Computed values

PET-OMat-S+D3(BJ) (machine-learned potential) gives YAlGa2N4 [I-4, tetragonal] an incompressibility of 158 GPa.
PET-OMat-S (machine-learned potential) predicts that Si6CSn5 [Cm] has an incompressibility of 38 GPa.
MACE-MPA-0 (machine-learned potential) gives La2TiNbO7 [Ama2, orthorhombic] an incompressibility of 97 GPa.
SevenNet-l3i5 (machine-learned potential) predicts that indium phosphide [R-3m, rhombohedral] has an incompressibility of 42 GPa. Experimentally, InP (cubic, F-43m) has a bulk modulus of 71 GPa.
PET-MAD-S 1.6+D3(BJ) (machine-learned potential) gives B2NP [P-6m2] an incompressibility of 97 GPa.
PET-MAD-S 1.6+D3(BJ) (machine-learned potential) predicts that HfZrBr8 [P2] has an incompressibility of 13 GPa.
MACE-MPA-0 (machine-learned potential) gives KBaFe4As4 [C2/m, monoclinic] an incompressibility of 94 GPa.
PET-MAD-S 1.6+D3(BJ) (machine-learned potential) predicts that TaMo2ReS8 [Pmm2, orthorhombic] has an incompressibility of 58 GPa.
PBEsol predicts that cubic perovskite cesium tin bromide has an incompressibility of 23 GPa.
PET-OMat-S (machine-learned potential) gives Ta6C5 [C2/m, monoclinic] an incompressibility of 263 GPa.
rev-vdW-DF2 predicts that zinc chloride [R-3m, rhombohedral] has an incompressibility of 27 GPa. Experimentally, ZnCl2 (distorted CdI2 type) has a bulk modulus of 45 GPa (high-pressure phase).
PET-OMat-S (machine-learned potential) gives GaAl6Sb7 [I-4m2, tetragonal] an incompressibility of 49 GPa.
LDA gives zincblende cadmium telluride an incompressibility of 52 GPa. As measured, it has a bulk modulus of 42 GPa (zincblende).
MACE-MPA-0 (machine-learned potential) gives ordered Ti0.5Hf0.5SnO4 [P-1, triclinic] an incompressibility of 191 GPa.
PET-OMat-S+D3(BJ) (machine-learned potential) gives GaSc5N6 [P-6m2] an incompressibility of 165 GPa.
r²SCAN predicts that chalcopyrite silver gallium sulfide [I-42d, tetragonal] has an incompressibility of 69 GPa. Experiment gives AgGaS2 (I-42d) a bulk modulus of 66.8 GPa.
PBEsol predicts that Au3Al [Pm-3m, cubic] (fixed Au3Mg cell) has an incompressibility of 139 GPa.
GFN1-xTB (tight binding) gives SnSi11 [P3m1] an incompressibility of 80 GPa.
GFN1-xTB (tight binding) predicts that ordered In0.2Ga0.8N [R3m, rhombohedral] has an incompressibility of 94 GPa.
GFN1-xTB (tight binding) gives Ga2AlPAs2 [P3m1, trigonal] an incompressibility of 60 GPa.
RPBE gives Sn2PbSi [R3m, rhombohedral] an incompressibility of 35 GPa.
MACE-MPA-0 (machine-learned potential) predicts that MnFePd3Ni3 [P4mm, tetragonal] has an incompressibility of 164 GPa.
PET-MAD-S 1.6 (machine-learned potential) predicts that Na6ZnGa2 [R-3m] has an incompressibility of 21 GPa.
PET-MAD-S 1.6 (machine-learned potential) gives TaW3Ge2Si6 [Cm, monoclinic] an incompressibility of 180 GPa.